Calculated properties

HfZr3O8 (Amm2)
functional: rev-vdW-DF2
volume: 11.2 Å³/atom

t-hafnium oxide
functional: DFT (PBE)
mean electron mass: 0.82 m_e

HfW3O8 (C2/m)
functional: PBE+rVV10L
density of states within about 0.4 eV of the Fermi level: 0.433 states/eV per atom

AgCuSe (copper silver selenide) (Cmcm)
functional: MACE-MPA-0+D3(BJ) (machine-learned potential)
remark: without LO-TO splitting
top optical phonon: 239 cm-1

ScInN2 (R-3m)
functional: DFT (PBE)
bulk modulus: 180 GPa

WVS2Se2 (P-3m1)
functional: DFT-LDA
net moment: 0.09 μB/atom

MgCd4Zn3O8 (Pm), -2.4% uniaxial strain along [001]
functional: revTPSS
calculated smallest direct gap: 0.265 eV

AlBAs2 (R3m)
functional: GLLB-SC
hole mass (harmonic mean over directions): 0.216 m_e

HfMoCSi (R3m)
functional: PET-OMat-S (machine-learned potential)
energy of formation: -0.39 eV/atom

InAlO3 (R-3c), on the lattice of YAlO3
functional: PBE0@PBE
calculated band gap: 4.15 eV

MnAu (Pm-3m)
functional: AM05
density of states within about 0.4 eV of the Fermi level: 0.588 states/eV per atom
largest spin moment on one atom: 3.739 μB
experiment: MnAu (distorted CsCl type, P4/mmm): ordered moment = 3.5 μB (for Mn)

VHf2NbC4 (Pmmm), (001) biaxial strain, ε = -1%
functional: r2SCAN meta-GGA
volume: 11.2 Å³/atom

ZrO2 (zirconia) (P42/nmc), (001) plane strained biaxially by +3.6%, remaining dimensions unchanged
functional: SevenNet-l3i5 (machine-learned potential)
lowest optical phonon at the zone centre (negative if imaginary): -84.25 cm⁻¹

Sn2HfRuO6 (P4/mmm)
functional: MACE-MPA-0 (machine-learned potential)
volume: 13.5 Å³/atom

Co2GaAl (P4/mmm), +3% strain along [110], no Poisson relaxation
functional: DFT (PBEsol)
lowest optical phonon at the zone centre (negative if imaginary): 172.1 cm⁻¹

Al2O3 (alumina) (R3m), +0.8% [0001] uniaxial strain
functional: PBE+D3
remark: doubtful
calculated smallest direct gap: 4.097 eV
experiment: unstrained Al2O3 (α, R-3c): band gap = 8.7 eV (single crystal)